DFT results

Crystal & Symmetry & Case & Theory & Remark & Result \\
\hline
the first transition state in the aqueous cleavage of the B-O bond of B(OH)F-OSi(OH)3 (a cluster model of borosilicate glass) by HF with H3PO4 & - & 3 further explicit waters, etchant at 1 mol/L, its parts already together, associative path; at this point: B-F forms and H transfer & B3LYP-D4/C-PCM & - & B–O(leaving group) distance 1.359 Å; magnitude of the imaginary wavenumber 243 1/cm; forming B–F bond distance 2.086 Å; ∠(incoming group···central atom–leaving group) 99 degrees \\
freestanding Hf$_{0.5}$Zr$_{0.5}$O$_2$ membrane with (101) faces and 8 cation layers, derived from the polar oIII polymorph (Pca2_1) & - & c-axis polarization, plane-by-plane Hf/Zr alternation, top and bottom each with 3 × (2 F in place of one O) per 37 Å² cell & PBEsol on r2SCAN+rVV10 geometries & not checked against measurements; includes the effect of the field from its faces' net charge; it may have no barrier to the lower form; only metastable & surface excess energy per unit area, averaged over the top and bottom surfaces and referenced to the crystal and free HF and H$_2$O at 0 K -0.784 J m-2; energy with respect to the bulk monoclinic (P21/c) phase and isolated HF and H$_2$O molecules at 0 K -169.8 meV per cation \\
Si-N bond breaking by H2O (aqueous, Si3N4 cluster model SiF$_3$-NHSiF$_3$) & - & in neat water with 3 additional explicit waters, associative route & PBE0-D3(BJ)/SMD//B3LYP-D4 & this method missed its lab check; ωB97M-V's Si-N barriers are far below those from measured etch rates & activation free energy at 25 °C (largest rise from the reactants or any earlier minimum) 31.7 kJ/mol; log10(k$_{Eyring}$/s⁻¹) per bond at 25 °C in pure water 7.2 \\
rupture of the Nb–N linkage of NbO(OH)2-NHNbO(OH)2, a molecular model of the oxidised niobium nitride surface, by the F⁻ anion in aqueous medium & - & 3 additional explicit waters, etchant concentration 1 mol/L, via initial coordination of the entering group to the metal & LC-ωPBE-D3(BJ)/SMD//B3LYP-D4 & this method missed its lab check; the metal has fewer neighbors than in many solids, so may react far more easily than its film; the metal may hold too few waters; ωB97M-V's barriers on metals are below measured ones; forms with a further bridge, which can be much lower, were left out & activation free energy at 25 °C (largest rise from the reactants or any earlier minimum) 28.1 kJ/mol; decadic logarithm of the Eyring–Polanyi rate per bond in s⁻¹ at 25 °C with etchant at 1 mol dm⁻³ 7.9 \\
zinc-blende GaP & F$\bar{4}$3m & zinc–vacancy defect pair (ZnGa–VP), global-minimum configuration found for each charge state & DD-r2SCAN & not checked against measurements & algebraically smallest eigenvalue of P$_{ij}$, the elastic dipole tensor, in the +2 charge state with E$_F$ at the valence-band edge (positive if the crystal expands) 7.6 eV; P$_2$ (principal elastic dipole components ordered P$_1$ ≤ P$_2$ ≤ P$_3$, positive = expansive), q = +2, E$_F$ = E$_{VBM}$ 10.6 eV; largest elastic dipole eigenvalue at charge +2, Fermi energy at the valence-band maximum (positive if the lattice expands) 10.6 eV \\
subsurface interstitial O under the Si/Ti-terminated TiSi(210) surface & - & axes b < c < a, the most weakly bound atom of an adsorbed layer of 10.3 O atoms/nm² (10 per cell), with the others left on the surface, most stable site 2.15 to 4.3 Å deep & rev-vdW-DF2 & - & lowest of three vibrational eigenfrequencies with only the O atom free to move 294 1/cm; O vibrational frequency (second highest of three modes, frozen lattice) 360 1/cm; wavenumber ν̃ of the highest of three localised oxygen vibrations in a static lattice 518 1/cm \\
reaction SiH3Cl* → SiH3* + Cl* on Si-terminated CoSi2(111) precovered with 2.7 Me-amd per nm² & - & 1.49 nm² cell, Me-amd: N,N'-dimethylacetamidinate & optB88-vdW//rev-vdW-DF2 & the same calculation in rev-vdW-DF2 missed its lab check on clean surfaces' barriers; the layer has a lower arrangement that the search missed; the saddle is mainly another motion than the bond's breaking & activation energy (E$_a$) relative to the adsorbed reactant state 0.77 eV \\
NbSi$_2$ & P6$_2$22 & bismuth substituting for silicon (BiSi) & r²SCAN & - & partial charge on bismuth from Bader analysis -0.28 e; μ(Bi) 0 Bohr magnetons; defect relaxation volume 13.1 Å^3; nearest Bi–Nb separation 2.72 Å; nearest Bi–Si separation 2.75 Å \\